Formula	Space group	System	Theory	Site-averaged aluminum 2p3/2 XPS binding energy calculated with a core hole [eV]	Range of Al 2p3/2 core-level binding energies across sites [eV]
AlU	Cmcm	element: Al	r²SCAN, with a core hole	72.07	0.00
La5Ni2Al3	Cmcm	element: Al	r²SCAN, with a core hole	71.35	0.09